{"formula": "alpha-quartz silica", "sg": "P3_221", "case": "arsenic incorporated on the oxygen sublattice", "xc": "r²SCAN with HSE06 band edges", "remark": "the host's gap may be too narrow; this method missed its lab check", "charge-state transition level (+/0) referenced to the VBM [eV]": 2.48, "charge-state transition level (+/0) under the CBM [eV]": 5.31, "charge-state transition level (0/-) referenced to the VBM [eV]": 5.18, "charge-state transition level (0/-) under the CBM [eV]": 2.61}